TaN in P-6m2 (WC-type structure, under a constant hydrostatic tension of 2 GPa, in shear on (0001) along [1-100], other stresses relaxed, stress and strain counted from the hydrostatic state) was studied in r2SCAN meta-GGA, where its enthalpy per atom relative to the unsheared state at a shear strain of 1.4% equals 1.6 meV/atom, its enthalpy per atom relative to the unsheared state at a shear strain of 3.5% equals 10.1 meV/atom, its enthalpy per atom relative to the unsheared state at a shear strain of 7% equals 40.0 meV/atom, its enthalpy per atom relative to the unsheared state at a shear strain of 10.5% equals 87.4 meV/atom, its enthalpy per atom relative to the unsheared state at a shear strain of 12.2% equals 116.3 meV/atom and its enthalpy per atom relative to the unsheared state at a shear strain of 14% equals 147.6 meV/atom.
the gas-phase ion-pair formation e⁻ + SiH3(OPh) → SiH3⁺ + OPh⁻ + e⁻ was studied in ωB97M-V//ωB97X-D3(BJ) (remark: not checked against measurements), where its 0 K thermochemical limit for the reaction equals 9.73 eV.
the Sc + Cs system (two neutral atoms in free space) (lowest electronic state found, spin-unrestricted) was studied in scalar-relativistic r2SCAN, where its ⟨S²⟩ at 1.2 Å equals 6.06, its ⟨S²⟩ at 1.3 Å equals 6.01, its ⟨S²⟩ at 1.4 Å equals 6.01, its ⟨S²⟩ at 1.5 Å equals 2.21, its ⟨S²⟩ at 1.6 Å equals 2.07 and its ⟨S²⟩ at 1.8 Å equals 2.04.
Within r2SCAN ΔSCF on r2SCAN+rVV10 geometries, a surface Al atom (bonded to 5 O; 0.7 Å below the adsorbate-free surface's top heavy atom) beside intact adsorbed MgCp2 on pristine (0001) facet of α-phase Al$_2$O$_3$ (coverage 0.73 per nm²) (remark: its lab check passed, but had no case like this; partly dissociated, with a bond stretched by over 18%) is found to have an Al 2p3/2 binding energy shift relative to the substrate peak of -0.17 eV, an Al 2p3/2 XPS shift due to initial-state effects, measured from the substrate's own peak of -0.35 eV and an Al 2p3/2 final-state shift vs. the substrate line of 0.18 eV.